Calculated properties

Compound, Symmetry, Case, Theory, EA [eV]
MgGe(PO₄)₂, #12, "(112̄)-oriented surface, top layer 2 O, then PO₂, from the bulk band edges", r2SCAN meta-GGA, 3.92
CuMg(SeO4)2, P21/c, "(001) surface, ending in O over O, Se, O and O, from the bulk band edges", r2SCAN meta-GGA, 7.86